| Crystal | Space group | Case | Method | Remark | Result |
|---|---|---|---|---|---|
| V2AlB6 | P6/mmm, #191 | - | r2SCAN | - | second-largest principal plasma energy ħω_p as a fraction of the largest 1; solar absorptance of a flat surface 44 %; light transmittance τ_v of a layer of thickness 10 nm under daylight illumination 22 %; LSPR quality factor −ε′/ε″ (λ = 800 nm) 0.00; optical reflectivity at a wavelength of 800 nm 56 %; polarization contrast in reflectance at 800 nm 5 points |
| dimolybdenum nitride | I41/amd, #141 | - | r2SCAN | - | second-largest principal plasma energy ħω_p as a fraction of the largest 1; solar absorptance of a flat surface 38 %; light transmittance τ_v of a layer of thickness 200 nm under daylight illumination 0.00 %; LSPR quality factor −ε′/ε″ (λ = 555 nm) 0.00; optical reflectivity at a wavelength of 555 nm 58 %; polarization contrast in reflectance at 555 nm 1 points |
| Zr5BSb3 | P63/mcm | - | r2SCAN | - | second-largest principal plasma energy ħω_p as a fraction of the largest 0.81; solar absorptance of a flat surface 45 %; light transmittance τ_v of a layer of thickness 200 nm under daylight illumination 0.00 %; LSPR quality factor −ε′/ε″ (λ = 555 nm) 0.00; optical reflectivity at a wavelength of 555 nm 51 %; polarization contrast in reflectance at 555 nm 8 points |
| Nb5Bi | P42/mmc | - | r2SCAN | - | second-largest principal plasma energy ħω_p as a fraction of the largest 0.79; solar absorptance of a flat surface 37 %; light transmittance τ_v of a layer of thickness 10 nm under daylight illumination 17 %; LSPR quality factor −ε′/ε″ (λ = 633 nm) 0.12; optical reflectivity at a wavelength of 633 nm 62 %; polarization contrast in reflectance at 633 nm 2 points |
| HfNiGa | P-62m, #189 | - | r2SCAN | - | second-largest principal plasma energy ħω_p as a fraction of the largest 0.16; solar absorptance of a flat surface 45 %; light transmittance τ_v of a layer of thickness 10 nm under daylight illumination 16 %; LSPR quality factor −ε′/ε″ (λ = 633 nm) 0.00; optical reflectivity at a wavelength of 633 nm 53 %; polarization contrast in reflectance at 633 nm 6 points |
| Y2In2Se | R-3m, #166 | - | r2SCAN | - | second-largest principal plasma energy ħω_p as a fraction of the largest 1; solar absorptance of a flat surface 41 %; light transmittance τ_v of a layer of thickness 10 nm under daylight illumination 38 %; LSPR quality factor −ε′/ε″ (λ = 633 nm) 0.29; optical reflectivity at a wavelength of 633 nm 53 %; polarization contrast in reflectance at 633 nm 6 points |
| HgCdTeS | R3m | - | r2SCAN+rVV10 | only rough, in a semimetal | second-largest principal plasma energy ħω_p as a fraction of the largest 1 |
| MgPd2Sn2 | P-3m1 | - | r2SCAN | - | second-largest principal plasma energy ħω_p as a fraction of the largest 0.75; solar absorptance of a flat surface 44 %; light transmittance τ_v of a layer of thickness 10 nm under daylight illumination 19 %; LSPR quality factor −ε′/ε″ (λ = 633 nm) 0.00; optical reflectivity at a wavelength of 633 nm 53 %; polarization contrast in reflectance at 633 nm 5 points |
| CaAuP | P63/mmc, #194 | wavelength: 827, thickness: 10 | r2SCAN | only rough, in a semimetal | second-largest principal plasma energy ħω_p as a fraction of the largest 1 |
| D022 titanium trialuminide | - | - | r2SCAN | - | second-largest principal plasma energy ħω_p as a fraction of the largest 1; solar absorptance of a flat surface 47 %; light transmittance τ_v of a layer of thickness 10 nm under daylight illumination 15 %; LSPR quality factor −ε′/ε″ (λ = 633 nm) 0.00; optical reflectivity at a wavelength of 633 nm 50 %; polarization contrast in reflectance at 633 nm 10 points |
| Ga4BiSb3 | P-43m | wavelength: 270, thickness: 10 | r2SCAN+rVV10 | only rough, in a semimetal | second-largest principal plasma energy ħω_p as a fraction of the largest 1 |
| ErMnSi | Pnma, #62 | - | r2SCAN | - | second-largest principal plasma energy ħω_p as a fraction of the largest 0.86; solar absorptance of a flat surface 50 %; light transmittance τ_v of a layer of thickness 10 nm under daylight illumination 29 %; LSPR quality factor −ε′/ε″ (λ = 633 nm) 0.00; optical reflectivity at a wavelength of 633 nm 44 %; polarization contrast in reflectance at 633 nm 4 points |
| Ti3Zn2Ga | Cmmm, #65 | - | r2SCAN | - | second-largest principal plasma energy ħω_p as a fraction of the largest 0.92; solar absorptance of a flat surface 45 %; light transmittance τ_v of a layer of thickness 200 nm under daylight illumination 0.00 %; LSPR quality factor −ε′/ε″ (λ = 555 nm) 0.02; optical reflectivity at a wavelength of 555 nm 52 %; polarization contrast in reflectance at 555 nm 7 points |
| NbSi | Cmcm | - | r2SCAN | - | second-largest principal plasma energy ħω_p as a fraction of the largest 0.73; solar absorptance of a flat surface 43 %; light transmittance τ_v of a layer of thickness 10 nm under daylight illumination 22.8 %; LSPR quality factor −ε′/ε″ (λ = 555 nm) 0.00; optical reflectivity at a wavelength of 555 nm 51 %; polarization contrast in reflectance at 555 nm 7 points |
| Hf2Zn3 | I4/mmm, #139 | - | r2SCAN | - | second-largest principal plasma energy ħω_p as a fraction of the largest 1; solar absorptance of a flat surface 40 %; light transmittance τ_v of a layer of thickness 10 nm under daylight illumination 31 %; LSPR quality factor −ε′/ε″ (λ = 633 nm) 0.29; optical reflectivity at a wavelength of 633 nm 57 %; polarization contrast in reflectance at 633 nm 7 points |
| Ta3Al | Pm-3n, #223 | - | r2SCAN | - | second-largest principal plasma energy ħω_p as a fraction of the largest 1; solar absorptance of a flat surface 39 %; light transmittance τ_v of a layer of thickness 10 nm under daylight illumination 16 %; LSPR quality factor −ε′/ε″ (λ = 633 nm) 0.00; optical reflectivity at a wavelength of 633 nm 59 %; polarization contrast in reflectance at 633 nm 0 points |